Simulation summary

When TiSiO4 (space group P2/c) (at 8 GPa) is calculated with DFT (PBEsol), the cell parameter a is 5.117 angstrom, the lattice constant b is 5.135 angstrom, the c-axis length is 5.031 angstrom, the density ρ is 4.056 g/cm^3, the mean nearest-neighbor separation is 1.791 angstrom and the distance from oxygen to the closest atom in its first coordination shell is 1.763 angstrom. We ran DFT (PBE) on PdNi (space group P-6m2) (spins alternating (0001) planes) and found that its cell parameter a is 2.686 angstrom, its c-axis length is 4.294 angstrom, its density ρ is 10.22 g/cm^3 and its mean nearest-neighbor separation is 2.648 angstrom. We ran r2SCAN meta-GGA on ZnGeSi2N4 (space group I-4) (under an applied pressure of 8 GPa) and found that its cell parameter a is 4.655 angstrom, its c-axis length is 7.964 angstrom, its density ρ is 4.816 g/cm^3, its mean nearest-neighbor separation is 1.835 angstrom and its average Zn-site bond length (4 nearest neighbors) is 2.099 angstrom. When ordered Sn<sub>0.5</sub>Ge<sub>0.5</sub>Se<sub>0.25</sub>S<sub>0.25</sub>Te<sub>0.5</sub> (space group Pm) (ε<sub>biax</sub> = -3% in the (001) plane) is calculated with rev-vdW-DF2, the cell parameter a is 4.648 angstrom, the lattice constant b is 3.966 angstrom, the c-axis length is 11.44 angstrom, the density ρ is 5.895 g/cm^3, the mean nearest-neighbor separation is 2.676 angstrom and the distance from tin to the closest atom in its first coordination shell is 2.703 angstrom. We ran DFT (PBE) on Zr<sub>10</sub>Al<sub>3</sub>Sb<sub>3</sub> (space group P-62m) (ε<sub>biax</sub> = -1.2% in the (0001) plane) and found that its cell parameter a is 8.286 angstrom, its c-axis length is 5.753 angstrom, its density ρ is 6.594 g/cm^3, its mean nearest-neighbor separation is 2.839 angstrom, its distance from antimony to the closest atom in its first coordination shell is 2.875 angstrom and its longest center-to-vertex distance in the Sb coordination polyhedron is 3.373 angstrom. When NbWMoSi6 (space group Imm2) is calculated with r2SCAN meta-GGA, the cell parameter a is 3.222 angstrom, the lattice constant b is 7.934 angstrom, the c-axis length is 9.708 angstrom, the density ρ is 7.244 g/cm^3, the mean nearest-neighbor separation is 2.612 angstrom and the distance from niobium to the closest atom in its first coordination shell is 2.656 angstrom. We ran DFT (PBEsol) on ordered CoGe<sub>0.5</sub>Si<sub>0.5</sub> (space group P2<sub>1</sub>) (+1% strain applied along the [100] axis) and found that its cell parameter a is 4.520 angstrom, its lattice constant b is 4.463 angstrom, its c-axis length is 4.472 angstrom, its density ρ is 8.047 g/cm^3, its mean nearest-neighbor separation is 2.322 angstrom and its distance from cobalt to the closest atom in its first coordination shell is 2.302 angstrom. When VReSTe<sub>3</sub> (space group P3m1) (under 2 GPa pressure) is calculated with r2SCAN+D3(BJ), the cell parameter a is 3.427 angstrom, the c-axis length is 12.76 angstrom, the density ρ is 8.345 g/cm^3 and the mean nearest-neighbor separation is 2.570 angstrom. We ran DFT (PBEsol) on CrNiSb (space group P-62m) (+1% biaxial strain in the (0001) plane) and found that its cell parameter a is 6.510 angstrom, its c-axis length is 3.827 angstrom, its density ρ is 8.245 g/cm^3, its mean nearest-neighbor separation is 2.557 angstrom, its distance from antimony to the closest atom in its first coordination shell is 2.484 angstrom and its longest center-to-vertex distance in the Sb coordination polyhedron is 2.740 angstrom. We ran DFT (PBE) on wurtzite BeTe (ε<sub>biax</sub> = -1.2% in the (0001) plane) and found that its cell parameter a is 3.945 angstrom, its c-axis length is 6.616 angstrom, its density ρ is 5.087 g/cm^3, its mean nearest-neighbor separation is 2.431 angstrom, its distance from tellurium to the closest atom in its first coordination shell is 2.431 angstrom and its longest center-to-vertex distance in the Te coordination polyhedron is 2.460 angstrom. Experimentally, unstrained BeTe (zincblende, F-43m) has a density of 5.09 g/cm³ (calculated density). When ZrTi<sub>2</sub>Zn<sub>2</sub>Sn<sub>2</sub> (space group Fmmm) is calculated with DFT (PBE), the cell parameter a is 5.597 angstrom, the lattice constant b is 9.584 angstrom, the c-axis length is 9.779 angstrom, the density ρ is 7.029 g/cm^3, the mean nearest-neighbor separation is 2.756 angstrom and the distance from titanium to the closest atom in its first coordination shell is 2.793 angstrom. We ran DFT (PBE) on SmMn2C2 (space group Fddd) and found that its cell parameter a is 6.171 angstrom, its lattice constant b is 8.465 angstrom and its c-axis length is 9.080 angstrom.